HfZrO4 [P21/c]
functional: RPBE
relative energy E_rel (reference: P21 structure): 23.06 meV/atom